Simulation summary

Q: What does G0W0 from r2SCAN give for RbLaS2 [R-3m] (gap: G0W0)?
A: The computed least direct gap by G0W0, before the exciton is 4.36 eV.